Computed values

Formula  Space group  System  Method  Summed spin population Σρ(F) [electrons]  Summed spin population Σρ(Ga) [electrons]  Summed spin population Σρ(Li) [electrons]  Summed spin population Σρ(N) [electrons]
wurtzite GaN  P63mc  Li on Ga's site next to interstitial F, charge -2, spin 1/2, about Cs symmetry  DD-PBE0 on HSE06 geometries  0.09  -0.01  0.00  0.92